Relaxed structures from a DFT study of CH2CCHC adsorbed on Ir(111) precovered with 3.9 O per nm²

They can include metastable forms and reference structures, such as a clean host or a free molecule. Learned potentials proposed many of the starting structures, and made any amorphous part.

A slab (C4H3Ir96O4), relaxed in rev-vdW-DF2 with the first 64 atoms held:
107
Lattice="10.9144 0 0 -5.4572 9.4522 0 0 0 27.5" pbc="T T F"
Ir 1.364 0.788 6
Ir 4.093 0.788 6
Ir 6.822 0.788 6
Ir 9.55 0.788 6
Ir 0 3.151 6
Ir 2.729 3.151 6
Ir 5.457 3.151 6
Ir 8.186 3.151 6
Ir -1.364 5.514 6
Ir 1.364 5.514 6
Ir 4.093 5.514 6
Ir 6.822 5.514 6
Ir -2.729 7.877 6
Ir 0 7.877 6
Ir 2.729 7.877 6
Ir 5.457 7.877 6
Ir 0 0 8.228
Ir 2.729 0 8.228
Ir 5.457 0 8.228
Ir 8.186 0 8.228
Ir -1.364 2.363 8.228
Ir 1.364 2.363 8.228
Ir 4.093 2.363 8.228
Ir 6.822 2.363 8.228
Ir -2.729 4.726 8.228
Ir 0 4.726 8.228
Ir 2.729 4.726 8.228
Ir 5.457 4.726 8.228
Ir -4.093 7.089 8.228
Ir -1.364 7.089 8.228
Ir 1.364 7.089 8.228
Ir 4.093 7.089 8.228
Ir 0 1.575 10.456
Ir 2.729 1.575 10.456
Ir 5.457 1.575 10.456
Ir 8.186 1.575 10.456
Ir -1.364 3.938 10.456
Ir 1.364 3.938 10.456
Ir 4.093 3.938 10.456
Ir 6.822 3.938 10.456
Ir -2.729 6.301 10.456
Ir 0 6.301 10.456
Ir 2.729 6.301 10.456
Ir 5.457 6.301 10.456
Ir -4.093 8.665 10.456
Ir -1.364 8.665 10.456
Ir 1.364 8.665 10.456
Ir 4.093 8.665 10.456
Ir 1.364 0.788 12.684
Ir 4.093 0.788 12.684
Ir 6.822 0.788 12.684
Ir 9.55 0.788 12.684
Ir 0 3.151 12.684
Ir 2.729 3.151 12.684
Ir 5.457 3.151 12.684
Ir 8.186 3.151 12.684
Ir -1.364 5.514 12.684
Ir 1.364 5.514 12.684
Ir 4.093 5.514 12.684
Ir 6.822 5.514 12.684
Ir -2.729 7.877 12.684
Ir 0 7.877 12.684
Ir 2.729 7.877 12.684
Ir 5.457 7.877 12.684
Ir 2.733 0.006 14.896
Ir 8.188 0.003 14.882
Ir 4.105 2.341 14.915
Ir 1.376 2.353 14.893
Ir 6.825 2.359 14.877
Ir 9.555 2.352 14.94
Ir -2.734 4.737 14.91
Ir -0.001 4.718 14.869
Ir 2.736 4.719 14.926
Ir 5.457 4.724 14.876
Ir -4.089 7.095 14.874
Ir -1.356 7.077 14.891
Ir 1.355 7.088 14.931
Ir 4.087 7.099 14.877
Ir -5.45 9.45 14.927
Ir 0.005 9.446 14.954
Ir 2.732 1.541 17.145
Ir 8.204 1.58 17.149
Ir -1.471 3.883 17.111
Ir 1.454 3.935 17.101
Ir 4.11 3.967 17.108
Ir 6.827 3.996 17.142
Ir -2.773 6.288 17.121
Ir 2.778 6.268 17.117
Ir 5.455 6.303 17.063
Ir -4.115 8.647 17.117
Ir -1.372 8.621 17.132
Ir 5.406 1.534 17.216
Ir -0.024 1.565 17.187
Ir -0.012 6.268 17.183
Ir 1.316 8.595 17.227
Ir 4.169 8.667 17.151
O 6.881 0.803 18.449
O 5.452 3.211 18.444
C -0.122 4.629 18.354
O 2.812 7.833 18.43
O -2.753 7.866 18.452
C 0.935 2.448 18.797
C 2.14 1.716 19.207
C 0.741 3.83 19.186
H 1.972 0.71 19.607
H 2.873 2.288 19.797
H 1.343 4.271 19.989
